First-principles data

crystal	system	functional	remark	molecular ΔE_ads (negative for binding) [eV]
bare tungsten(110)	HfCl4 adsorbed on a full inhibitor layer of 1,3-dimethylimidazol-2-ylidene (bound by IMe → C5H7N2* + ½ H2; 3.4 per nm²), less one molecule per cell,, in-plane cell area 1.48 nm²	rev-vdW-DF2//r²SCAN+rVV10	not checked against measurements; a better pose may have been missed	-0.58
amorphous SiO2 with 4.1×10¹⁴ OH/cm²	MoO2Cl2 adsorbed on a full inhibitor layer of butyltrihydroxysilane (bound by Si(nBu)(OH)3 + H* → SiC4H11O2* + H2O; 2.8 per nm²), less one molecule per cell,, in-plane cell area 1.45 nm²	rev-vdW-DF2//r²SCAN+rVV10	not checked against measurements; one patch of a glass that a learned potential made; the slab has a lower form	-0.76
a-Si3N4 with an areal density of 4.3 per nm² for NH2 and 4.3 per nm² for NH	butanoic acid adsorbed, in-plane cell area 1.16 nm²	HSE06-D3(BJ)//r²SCAN+rVV10	not checked against measurements; one patch of a glass that a learned potential made; the slab has a lower form	-1.19
bare ruthenium(0001)	methoxo(methyl)bis(methylcyclopentadienyl)hafnium adsorbed on a full inhibitor layer of bis(dimethylamino)dimethylsilane (bound by SiMe2(NMe2)2 → SiC6H17N2* + ½ H2; 1.9 per nm²), less one molecule per cell,, in-plane cell area 1.57 nm²	r²SCAN+rVV10	not checked against measurements	-1.43
amorphous Al2O3 with 7.2×10¹⁴ OH/cm²	MoCl5 adsorbed on a full inhibitor layer of pyrrole (bound by pyrrole + OH* → C4H4N* + H2O; 2.7 per nm²), in-plane cell area 1.11 nm²	HSE06-D3(BJ)//r²SCAN+rVV10	not checked against measurements; one patch of a glass that a learned potential made; the slab has a lower form	-1.72